Computed values

α-cristobalite SiO2(101) with a single-silanol density of 4.9 nm⁻², band of the bend of OH bonded to Si (mixed with the Si-O stretch of OH bonded to Si; the 2nd highest in wavenumber of 3 such; one mode per cell) at the reacting site before the step Zr-O-H* + HfCl4 → Zr-O-HfCl3* + HCl (earlier: ZrCl4 binds at O-H and loses Cl as HCl, then H2O replaces the grafted group's Cl with OH, releasing HCl (three times)), slab model with a cell area of 1.6 nm² by PBEsol (remark: such values missed their lab check in r2SCAN+rVV10) => harmonic wavenumber 992 cm^-1